First-principles data

When tantalum diffusion along the Σ9 (114)[1-10] symmetric tilt grain boundary in bcc Mo is calculated with DFT-r2SCAN (remark: this method missed its lab check; may depend on the cell's width), the Ta interstitial/interstitialcy migration energy, [1-10] direction is 1.94 eV.